ordered In0.25Ga0.75Se0.75S0.25 (space group No. 156), P substituting for Se (site 3 of 3), 1 in 12 by DFT-LDA (remark: doubtful) -> net spin moment of the cell 0.000 μB, largest spin moment on one atom 0.000 μB
Ga8P5N3 (space group No. 119) by GGA-PBE -> volume 17.2 Å³ per atom
WReS4 (space group C2/m), sheet, 1 layer by rev-vdW-DF2 -> formation energy -0.62 eV per atom
rutile-type IrO2, Cr substituting for Ir, 1 in 8 by GGA-PBEsol (remark: doubtful) -> net spin moment of the cell 1.522 μB